Formula	Symmetry	Theory	Bandgap (r2SCAN, SOC included) [eV]	observed
K2Ag2ZrS4	C222, orthorhombic	r²SCAN + SOC	2.31	-
Rb2Bi(IO3)5	Aem2, orthorhombic	r²SCAN + SOC	3.11	-
Li3CuSe2	Ibam	r²SCAN + SOC	2.30	-
La2SiO4(CO3)	P-1, triclinic	r²SCAN + SOC	4.86	-
C4H8BrNO2	P212121	r²SCAN + SOC	4.76	-
K4H3Br	P-3m1	r²SCAN + SOC	3.71	-
Li2WO4-IV	C2/c	r²SCAN + SOC	4.14	Li2WO4 (R-3): optical gap 3.5 eV (indirect allowed Tauc fit, UV-Vis Kubelka-Munk Tauc plot)
CdGa2Cl4	Pbam, orthorhombic	r²SCAN + SOC	2.91	-